Simulation summary

Q: What does r²SCAN give for monoclinic cadmium tin selenide Cd14SnSe16 in Cm, monoclinic?
A: The incompressibility is 41 GPa.